formula & symmetry & system & functional & remark & result \\
\hline
dinickel germanide & P6$_3$/mmc, no. 194 & P = 15 GPa & DFT (LDA) & - & volume per atom 10.4 Å3/atom \\
SnSi$_7$C$_8$ & P3m1, no. 156 & - & GFN1-xTB (tight binding) & - & conduction-band effective mass 0.74 m_e \\
Al$_2$PAs & P3m1, no. 156 & under biaxial strain of +0.75% in the (0001) plane & DFT-PBEsol & - & energy difference ΔE with respect to the unstrained lattice 1.238 meV/atom; mean in-plane normal stress in the tension-positive convention 1.261 GPa \\
In$_3$Sc$_2$Y$_3$N$_8$ & Pm, no. 6 & [010] axis strained by +3%, remaining dimensions unchanged & DFT-PBE & - & calculated electronic band gap 1.13 eV \\
sinoite (disilicon dinitride oxide) & - & -2.4% [100] uniaxial strain & DFT (LDA) & without LO-TO splitting & ω$_{max}$(Γ) 1107 cm^-1 \\
Ge3Si3N8 & P-6 & +2.4% biaxial strain in the (11-20) plane & DFT-PBE & - & energy difference ΔE with respect to the unstrained lattice 15.11 meV/atom; mean in-plane normal stress in the tension-positive convention 8.758 GPa \\
Ga$_2$SeS & - & freestanding sheet, isotropic in-plane strain of -1% & PET-OMat-S (machine-learned potential) & - & lowest optical-branch frequency at the BZ center (negative for an imaginary mode) 60.97 cm^-1 \\
Ta4CN & P31m & - & SevenNet-0 (machine-learned potential) & - & formation enthalpy -0.75 eV atom⁻¹ \\
Ga$_4$As$_3$Sb & Amm2, no. 38 & - & GFN1-xTB (tight binding) & without LO-TO splitting & ω$_{max}$(Γ) 224 cm^-1 \\
MnBr2 & C2/m & +4.5% shear strain between [010] and [001] & DFT (LDA) & - & magnetic moment per atom 0.00 μB per atom \\
InCuF$_4$ & Cmmm, no. 65 & - & PW91 & doubtful: it includes the strain energy of another functional's geometry & formation enthalpy -1.95 eV atom⁻¹ \\
Al$_2$Cu$_5$Pt & R$\bar{3}$m, no. 166 & P = 4 GPa & DFT-r2SCAN & - & volume per atom 12.3 Å3/atom \\